First-principles data

crystal  symmetry  functional  avg. Bader charge (K) [e]  avg. Bader charge (Mo) [e]  avg. Bader charge (F) [e]
K2MoF6  P-3m1, trigonal  r2SCAN+U  0.92  2.60  -0.74